[Sc(C$_{3}$H$_{2}$O$_{4}$)(OH)(H$_{2}$O)$_{4}$] species in an aqueous medium, pentagonal bipyramidal, singlet, ligand bound by 2 carboxyl O; ligand, in any protonation state: malonate | ωB97M-V/SMD//B3LYP-D4 with no outer waters | minimum Wiberg bond order between Sc and a carboxyl O of the ligand: 0.42 | highest Sc–O(carboxyl) Wiberg bond order: 0.43 | Wiberg bond index (WBI) between Sc and the hydroxo ligand: 0.81 | min. Sc–O(aqua) Wiberg bond order (WBO): 0.25 | maximum Sc–OH₂ Wiberg bond index: 0.28